DFT results

[DFT-HSE06] Fe(TeO3)F (P21/c): theoretical band gap E_g = 3.63 eV
[DFT-HSE06] AgSbS3 (R-3): theoretical band gap E_g = 0.98 eV
[r2SCAN+U+rVV10] V2OF7 (Cm): theoretical band gap E_g = 1.63 eV
[DFT-r2SCAN] AcCdIO6 (P312): theoretical band gap E_g = 2.76 eV